First-principles data

We ran PET-MAD-S 1.6 (machine-learned potential) on Cs5KH4F2 (C2/m) and found that its formation energy is -1.11 eV atom⁻¹. We ran r²SCAN on Mn3Rh (Pm-3m) (remark: doubtful: it includes the strain energy of another functional's geometry) and found that its formation energy is 0.42 eV atom⁻¹. We ran PBEsol on ZrTiCuAu3 (Imm2) and found that its formation energy is -0.45 eV atom⁻¹. We ran optB86b-vdW on TaCo5Al4 (P4/mmm) (remark: doubtful: it includes the strain energy of another functional's geometry) and found that its formation energy is -0.54 eV atom⁻¹. When CsKLiAlH6 (F-43m) is calculated with HSE06, the formation energy is -0.26 eV atom⁻¹. When Sn3SSe5 (P31m) is calculated with vdW-DF3-opt1, the formation energy is -0.39 eV atom⁻¹. We ran r²SCAN on RbGaF3 (P-1) and found that its formation energy is -2.80 eV atom⁻¹. When plumbic oxide (PbO2) (C2/m) is calculated with r²SCAN, the formation energy is -0.92 eV atom⁻¹. In the lab, PbO2 (tetragonal, P42/mnm) shows a formation enthalpy of -277.4 kJ/mol (298 K). We ran rVV10 on Ta2W2MoS10 (Cm) and found that its formation energy is -1.02 eV atom⁻¹. We ran MS-PBEl on RhPd2Cu5 (I4/mmm) (remark: doubtful: it includes the strain energy of another functional's geometry) and found that its formation energy is -0.01 eV atom⁻¹. When Hf2TiVN4 (R-3m) is calculated with HSE06 (remark: doubtful: it includes the strain energy of another functional's geometry), the formation energy is -1.56 eV atom⁻¹. We ran rSCAN on AgAlSeS (I212121) and found that its formation energy is -0.84 eV atom⁻¹. We ran r²SCAN on Pb3Sn2S3TeSe (Cm) (remark: doubtful: it includes the strain energy of another functional's geometry) and found that its formation energy is -0.51 eV atom⁻¹. When PtTa2Se6 (C2/m) is calculated with r²SCAN (remark: doubtful: it includes the strain energy of another functional's geometry), the formation energy is -0.78 eV atom⁻¹. We ran LDA on CaPb (P4/mmm) (remark: doubtful: it includes the strain energy of another functional's geometry) and found that its formation energy is -0.62 eV atom⁻¹. Measurements on it find a formation enthalpy of -119.7 kJ/mol. When Ni5Zn2As (I4/mmm) is calculated with r²SCAN+rVV10, the formation energy is -0.18 eV atom⁻¹. When Y2ScZr3N6 (C2/m) is calculated with PBEsol, the formation energy is -1.95 eV atom⁻¹. When Ba4As2S (Fd-3m) is calculated with PET-OMat-S+D3(BJ) (machine-learned potential), the formation energy is -1.28 eV atom⁻¹. When V3Nb2Cr2 (C2/m) is calculated with PBEsol, the formation energy is 0.05 eV atom⁻¹. We ran r²SCAN on BaPdGe2 (R-3m) and found that its formation energy is -0.67 eV atom⁻¹. When La2CuNiRu2Ge4 (C222) is calculated with HSE06, the formation energy is -0.66 eV atom⁻¹. When NbFe3Ga2 (P-3m1) is calculated with r²SCAN (remark: doubtful), the formation energy is -0.03 eV atom⁻¹. We ran PET-MAD-S 1.6 (machine-learned potential) on FrLi2AgS2 (C2/m) and found that its formation energy is -0.94 eV atom⁻¹. When Pb8Se5S (C2/m) is calculated with PBEsol, the formation energy is -0.35 eV atom⁻¹.